PBE+D3 predicts that GaAl2P3 (space group Cmc21) (Cmc21 order with 44% unlike pairs) (remark: doubtful: it includes the strain energy of another functional's geometry) has a ΔH_f of -0.6 eV atom⁻¹.
DFT (PBE) gives GeSi8C3 (space group Cm) a ΔH_f of 0.4 eV atom⁻¹.
MACE-MPA-0+D3(BJ) (machine-learned potential) predicts that Cd2HgZn3Te6 (space group P3m1) has a ΔH_f of -0.3 eV atom⁻¹.
PET-MAD-S 1.6 (machine-learned potential) predicts that Ca2AsF (space group P-3m1) has a ΔH_f of -2.0 eV atom⁻¹.
DFT (PBEsol) predicts that Ba2HfZrO6 (space group P4/mmm) has a ΔH_f of -3.4 eV atom⁻¹.
DFT (PBE) predicts that InGa2Al3P6 (space group Cm) (remark: doubtful: it includes the strain energy of another functional's geometry) has a ΔH_f of -0.5 eV atom⁻¹.
DFT (r2SCAN) gives Zr3HfS8 (space group R-3m) (remark: doubtful: it includes the strain energy of another functional's geometry) a ΔH_f of -1.5 eV atom⁻¹.
DFT (PBEsol) predicts that SnGe (space group P63/mmc) has a ΔH_f of 0.1 eV atom⁻¹.
DFT-LDA predicts that AuInCr4Te8 (space group F-43m) (remark: doubtful: it includes the strain energy of another functional's geometry) has a ΔH_f of 0.0 eV atom⁻¹.
MACE-MPA-0 (machine-learned potential) gives Y4BiAsO4 (space group C2/m) a ΔH_f of -2.8 eV atom⁻¹.
DFT (PBEsol) predicts that Fe3Co (space group Pmm2) has a ΔH_f of 0.0 eV atom⁻¹.
DFT (PBE) gives TaW3 (space group Ama2) a ΔH_f of 0.0 eV atom⁻¹.